- TiN(001)/amorphous HfO₂/TiN(001) with an excess of 5.2 O atoms nm⁻², Hf atom (bonded to 8 O at 2.07 to 2.42 Å; 3.3 Å into the amorphous HfO2 from the electrode's outer plane) in a stack: PBEsol ΔSCF on r²SCAN geometries (remark: atoms' shifts narrowly missed their lab check; one small model of the interface; the stack has a lower, rebuilt form; the oxide's binding energies are probably too high) difference of the Hf 4f binding energy from that of gaseous HfF4 (the solid's counted from the Fermi level, and the gas's from the vacuum level) -8.22 eV